Calculated properties

According to r2SCAN ΔSCF on HSE06 geometries, a Si atom (bonded to 4 N at 1.65 to 1.86 Å; 3.3 Å from the defect's centre; 5.1 Å into the amorphous Si3N4 from the interface at the metal face (0001) of Al0.25Ga0.75N) at interstitial H (charge +1; 4.7 Å into the amorphous Si3N4 from the interface at the N face (000-1) of Al0.25Ga0.75N) in a stack of Si3N4 on the polar faces of Al0.25Ga0.75N (remark: atoms' shifts narrowly missed their lab check; one small model of the interface; the frozen core made Si's shifts 12% too large in test molecules) has a Si 2p binding energy shift relative to the average inside the defect-free amorphous Si3N4 of 0.65 eV. According to r2SCAN ΔSCF on HSE06 geometries, a Si atom (bonded to 4 O at 1.61 to 1.66 Å; 3.1 Å from the defect's centre; 2.0 Å into the amorphous SiO2 from the interface) at a Si dangling bond (backed by three C) (charge -1; 0.2 Å into the 4H-SiC from the interface) in a stack of SiO2/4H-SiC(1-100) interface (remark: atoms' shifts narrowly missed their lab check; one small model of the interface; the frozen core made Si's shifts 12% too large in test molecules; includes this model's interface dipole) has an EB(Si 2p) − ⟨EB⟩(Si 2p inside defect-free 4H-SiC) of 1.20 eV. According to HSE06 ΔSCF, a Si atom (bonded to 3 O at 1.59 to 1.71 Å and 1 N at 1.73 Å; 3.1 Å from the defect's centre; 0.9 Å into the amorphous SiO2 from the interface) at a Ga dangling bond (backed by three N) with added H (charge +2; 0.3 Å into the amorphous SiO2 from the interface) in a stack of SiO2 on GaN(1-100) (remark: atoms' shifts narrowly missed their lab check; one small model of the interface; the passivant doesn't stay bonded at the defect; a bond of the stack has broken; the defect has rebonded away from its first site; the frozen core made Si's shifts 12% too large in test molecules) has a Si 2p binding energy shift relative to the average inside the defect-free amorphous SiO2 of 1.37 eV. At the HSE06 ΔSCF level, a Si atom (bonded to 3 O at 1.62 to 1.64 Å and 1 Si at 2.46 Å; 1.4 Å from the defect's centre; 3.1 Å into the amorphous SiO2 from the interface) at an O vacancy (charge 0; 1.8 Å into the amorphous SiO2 from the interface) in a stack of SiO2/strained-Si0.75Ge0.25(001) (in-plane lattice constant of Si) (remark: atoms' shifts narrowly missed their lab check; one small model of the interface; the alloy is an ordered stand-in; the frozen core made Si's shifts 12% too large in test molecules) shows a Si 2p core-level shift relative to the same atom in the defect-free structure of -0.94 eV.